{"formula": "cubic Pt (platinum)", "sg": "Fm3̄m", "case": "Pd on Pt's site at the intrinsic stacking fault on (111)", "xc": "r²SCAN", "remark": "this method missed its lab check", "Δγ per 1% of sites (dilute random solution estimate) [mJ/m²]": -1.8}
{"formula": "H interstitial in amorphous In-Ga-Zn-O (In:Ga:Zn = 2:1:3)", "case": "mean over 3 sites with 1 In + 1 Zn around the site", "xc": "HSE06", "remark": "a learned potential made the glass; not checked against measurements; in r2SCAN it would probably ionise first at some sites", "min. hopping barrier (single hop), H moving among metals, charge state -1 [eV]": 0.63}
{"formula": "interstitial oxygen in amorphous indium zinc oxide (In:Zn = 1:1)", "case": "charge -2, as an oxide ion, with O bonded to In at 2.06 Å, In at 2.08 Å, In at 2.10 Å", "xc": "r²SCAN", "remark": "a learned potential made the glass", "highest harmonic wavenumber of the defect with the host atoms frozen [cm^-1]": 619, "Bader charge q_Bader of that O [e]": -1.25}
{"formula": "hcp Ru(0001) / B20 RhSi(001) junction", "case": "listed from the bottom up, matched at 14:4 surface cells, strained by up to 0.5%, each crystal's close-packed rows turned from the last one's by 9°", "xc": "r2SCAN + Landauer transport", "remark": "this method missed its lab check on sharp joins of pure metals; an idealized interface; may not be converged; sensitive to the cell, as the crystal has few channels", "area-normalized resistance [fΩ m²]": 23.5, "average reflection probability R for electrons incident from the lower Ru side [%]": 98.0, "⟨R⟩ from the top RhSi side [%]": 64.1, "Landauer conductance per unit cross-sectional area [×10¹⁵ S/m²]": 0.03450}
{"formula": "native oxide of Co metal (wurtzite CoO(0001) model, 5.7 bridging OH groups per nm²)", "case": "reaction O-H* + MoOF4 → O-MoF4(OH)*, 1.40 nm² cell, gas at 10 Pa", "xc": "transition-state theory on optB88-vdW//r2SCAN+rVV10", "remark": "r2SCAN+rVV10 missed its lab check on sticking probabilities; a higher saddle may lie on the way; includes a rearrangement of the surface; other bonds change too; this method nearly closes the oxide's gap; with estimated vibrations", "log k (base 10, k in s⁻¹) for the surface reaction from the adsorbed state at 250 °C": 3.0}
{"formula": "gas-phase dissociation WMe3 → WMe2 + CH3", "xc": "r2SCAN-D4//ωB97X-D3(BJ)", "remark": "not checked against measurements", "BDE(0 K) [eV]": 2.87}
{"formula": "NH adsorbed on Al/Rh-terminated RhAl(110)", "case": "1.01 nm² cell", "xc": "RPBE//rev-vdW-DF2", "remark": "not checked against measurements", "mean reaction energy per adsorbate for forming the adlayer from NH₃(g) and H₂(g), at 1.0 nm⁻² [eV]": 0.25, "mean reaction energy per adsorbate for forming the adlayer from NH₃(g) and H₂(g), at 4.0 nm⁻² [eV]": 0.26, "mean reaction energy per adsorbate for forming the adlayer from NH₃(g) and H₂(g), at 5.9 nm⁻² [eV]": 0.31, "mean reaction energy per adsorbate for forming the adlayer from NH₃(g) and H₂(g), at 7.9 nm⁻² [eV]": 0.43}
{"formula": "elementary step CHCCCH₂CHC* + O* → CHCCCHCHC* + OH* on Rh(211)", "xc": "harmonic transition-state theory on optB88-vdW//rev-vdW-DF2", "remark": "the same calculation in rev-vdW-DF2 missed its lab check on barriers", "log10 of the forward reaction rate per site in s⁻¹ at unit coverages and 200 °C": 1.5, "log10 of the forward reaction rate per site in s⁻¹ at unit coverages and 300 °C": 3.5, "log10 of the forward reaction rate per site in s⁻¹ at unit coverages and 400 °C": 5.0, "300 °C reverse rate constant per site at unit coverages, log10(k/s⁻¹)": 1.3}
{"formula": "decomposition of surface-bound CH₃C(C)CH₂ to surface-bound CH₃C(C)CH and hydrogen adatom on Ru(101̄1)", "xc": "rev-vdW-DF2", "remark": "not checked against measurements", "reaction energy for separately adsorbed reactants and products [eV]": -0.47}
{"formula": "N atom transfer from adsorbed HCN to the Si-terminated NbSi₂(101̄2) surface, leaving CH*", "xc": "r2SCAN+rVV10//rev-vdW-DF2", "remark": "the same calculation in rev-vdW-DF2 missed its lab check; the barrier may be far too high, as the path may not begin at the reactant's lowest pose", "forward barrier E_a,fwd, referenced to the adsorbed reactant [eV]": 1.04, "apparent activation barrier, referenced to the gas-phase reactant [eV]": -1.26}
{"formula": "dissociative electron attachment to gas-phase WCl₂Br yielding WClBr⁻ + Cl", "xc": "r2SCAN-D4//ωB97X-D3(BJ)", "remark": "not checked against measurements; a ground state's spin is unsure", "E_th (thermochemical, 0 K) [eV]": 2.62}
{"formula": "diffusion of the Co vacancy along the coincidence interface of B20 CoSi(001) with two sheets of graphene", "case": "matched at 4:15 surface cells, rotated by 15°, graphene strained by 0.8% and -3%", "xc": "RPBE+D4", "remark": "the same calculation in r2SCAN missed its lab check; an idealized interface; not relaxed in its magnetic state; its dispersion energy is unsure; the saddle's electronic state is unsure; the interface was relaxed in a higher electronic state", "excess migration barrier over bulk for the easiest direction [eV]": -0.99, "migration barrier in the easiest direction minus the bulk's, plus the segregation energy [eV]": -1.68}
{"formula": "orthorhombic LuSi (lutetium monosilicide)", "sg": "Cmcm", "case": "Lu on Si's site paired with one Si vacancy", "xc": "r2SCAN + transition-state theory with r2SCAN vibrations", "remark": "this method missed its lab check on diffusion in compounds; a lower path may exist", "lg D of the migrating defect in the [010] direction (b axis), D in cm² s⁻¹, 300 °C": -35.9}
{"formula": "interstitial B in a stack of amorphous Al2O3 between Mo(110) electrodes with 6.2 more O per nm²", "case": "1.2 Å from the electrode's outer plane at interface 1, 8.9×10¹³ per cm²", "xc": "LAK", "remark": "one site in one model", "number of electrons donated to the metal gate by the defect, Bader partitioning": 0.20, "Bader effective charge of the B atom (negative = electrons gained) [e]": 0.29}
{"formula": "amorphous In-Ga-Zn oxide (In:Ga:Zn = 4:2:3)", "case": "Zn atom (bonded to 4 O; 2.10 Å from the defect) at an O vacancy (charge +2; the missing O was bonded to 1 In, 1 Ga and 1 Zn; nearest metals Zn at 2.1 Å, Ga at 2.4 Å, In at 2.5 Å, In at 3.0 Å and Zn at 3.0 Å)", "xc": "HSE06 on r2SCAN geometries", "remark": "such values missed their lab check; a learned potential made the glass", "⁶⁷Zn quadrupole coupling C_Q (eQV_zz/h) [MHz]": -24.1}
{"formula": "amorphous Ga2O3", "case": "O atom (bonded to 3 Ga; 2.33 Å from the defect) at an O vacancy (charge +2; the missing O was bonded to 3 Ga; nearest metals Ga at 2.4 Å, Ga at 2.5 Å, Ga at 2.6 Å, Ga at 3.5 Å and Ga at 3.5 Å)", "xc": "r²SCAN", "remark": "not checked against measurements; a learned potential made the glass; includes a lasting rearrangement of the glass; without the cell's charged background, about 0.2 eV higher per unit of positive charge; with the core hole its sign may differ", "initial-state chemical shift of the O 1s binding energy from its mean in the defect-free film [eV]": -0.03, "change in the atom's initial-state O 1s binding energy on introducing the defect [eV]": 0.10}
{"formula": "gas-phase reaction SiCl3(OPh) → SiCl3 + OPh", "xc": "a collision-limit estimate on PBE0-D3(BJ)", "remark": "not checked against measurements", "log₁₀ of the upper-bound high-pressure-limit rate coefficient in s⁻¹ at 200 °C": -22.8, "log₁₀ of the upper-bound high-pressure-limit rate coefficient in s⁻¹ at 300 °C": -15.3, "log₁₀ of the upper-bound high-pressure-limit rate coefficient in s⁻¹ at 400 °C": -10.1}
{"formula": "the aqueous cleavage of the Si-N bond of Si(NH2)3-NHBH2 (a cluster model of SiBN) by H3PO4", "case": "3 further explicit waters, etchant at 1 mol/L, associative path", "xc": "B3LYP-D4/C-PCM", "remark": "this method missed its lab check; probably overstates the barrier, as another protonated group would leave first; ωB97M-V's Si-N barriers are far below those from measured etch rates", "free energy rise between the two structures that determine the ωB97M-V barrier (25 °C) [kJ mol⁻¹]": 95.1}
{"formula": "amorphous In-Ga-Zn oxide (In:Ga:Zn = 2:1:1)", "case": "Zn atom (neighbours O at 1.95, 1.99, 2.03 and 2.46 Å; H at 1.70 Å; nearest metal Zn at 2.92 Å; 1.7 Å from the defect) at an O vacancy holding one H (charge +1; as H on metal; the missing O was bonded to 1 In, 1 Ga and 2 Zn; nearest metals In at 1.9 Å, Zn at 2.0 Å, Zn at 2.1 Å, Ga at 2.2 Å and Ga at 3.6 Å)", "xc": "HSE06 on r2SCAN geometries", "remark": "such values missed their lab check; a learned potential made the glass", "⁶⁷Zn quadrupole coupling C_Q (eQV_zz/h) [MHz]": -23.8, "η_Q": 0.73}
{"formula": "amorphous Si₃N₄ with 4.3×10¹⁴ cm⁻² NH₂ and 4.3×10¹⁴ cm⁻² NH", "case": "reaction [C4H8O]* + Ru(chd)(CO)3 → [C4H8O]Ru(chd)(CO)2* + CO (Ru(chd)(CO)3 = tricarbonyl(1,3-cyclohexadiene)ruthenium) at a full inhibitor layer of butanal (bound by butanal → C4H8O*; 0.9 per nm²), 1.16 nm² cell", "xc": "r2SCAN+rVV10", "remark": "not checked against measurements; a structure isn't fully relaxed; from a constrained structure, not a true saddle; its edge-sharing tetrahedra may be unusually reactive; one patch of a glass that a learned potential made; the slab has a lower form", "transition-state level, with the zero of energy at the separated reactants [eV]": 3.28, "reaction barrier from the adsorbed state [eV]": 4.10}
{"formula": "amorphous In-Ga-Zn oxide (In:Ga:Zn = 5:1:6)", "case": "Zn atom (neighbours O at 1.88, 1.94 and 2.11 Å; H at 1.62 Å; nearest metal Zn at 2.72 Å; 1.62 Å from the defect) at interstitial H (charge -1; as H on metal; nearest metals Zn at 1.6 Å, In at 2.0 Å, Zn at 3.0 Å, Ga at 3.1 Å and Zn at 3.2 Å)", "xc": "r²SCAN", "remark": "such values missed their lab check; a learned potential made the glass; usually not the lowest form at this charge", "⁶⁷Zn quadrupole coupling C_Q (eQV_zz/h) [MHz]": 29.3, "η_Q": 0.54}
{"formula": "atomic N adsorbed on Ni/Si-terminated NiSi(010) (axes b < a < c)", "xc": "RPBE//rev-vdW-DF2", "remark": "the same calculation in rev-vdW-DF2 missed its lab check", "formation energy (reference species: NH₃(g), H₂(g)) [eV]": 0.21}
{"formula": "wurtzite GaN with In on 16.7% of the cation sites", "case": "(0001) film at +1% biaxial strain, one quasi-random Ga40In8N48 cell", "xc": "LDA", "remark": "not checked against measurements", "ε_⊥(0) relative to c at fixed strain": 10.64, "static k value along c at fixed strain": 11.57}
{"formula": "gas-phase dissociation InH(NMe3) → InH + NMe3", "xc": "PBE0-D3(BJ)//ωB97X-D3(BJ)", "remark": "not checked against measurements", "BDE(0 K) [eV]": 0.53}